First-principles data

formula; space group; system; method; remark; result
Mg2CdZnO4; R3m; at 4.5 GPa; GGA-PBE; -; calculated lowest direct band-gap energy E_dir 1.457 eV
MgZn2O3; Cm; +1.2% biaxial strain in the (100) plane; rigid-ion Morse (force field); -; "energy difference ΔE with respect to the unstrained lattice 1.883 meV atom⁻¹; average in-plane stress (σxx + σyy)/2 (tensile > 0) 2.137 GPa"
PdNiPb; P4/nmm; -; GGA-PBE; -; average DOS within approximately ±0.2 eV of the Fermi level 0.565 states/eV per atom
CdI2-type HfSe2; -; -; r²SCAN+rVV10; -; direction-averaged hole mass mh (harmonic mean) 0.324 m_e
Ti2InC MAX phase; -; at 12 GPa; GGA-PBEsol; without LO-TO splitting; highest-frequency Γ mode without LO–TO splitting 699 cm-1
TaWRu3Co3; P4mm; +1.5% biaxial strain in the (001) plane; PET-MAD-S 1.6 (machine-learned potential); -; cell volume per atom 13.2 A^3/atom
Li2CaSiO4; I-42m; at 7.5 GPa; HSE06@PBE; -; calculated lowest direct band-gap energy E_dir 8.241 eV
Pt2CuIn; P4/mmm; -; MACE-MPA-0 (machine-learned potential); -; "VRH shear modulus G 59.01 GPa; VRH-averaged elastic modulus E 157.8 GPa; second-order elastic constant C11 231.4 GPa; second-order elastic constant C12 130.3 GPa; second-order elastic constant C13 135.6 GPa; second-order elastic constant C33 196.2 GPa"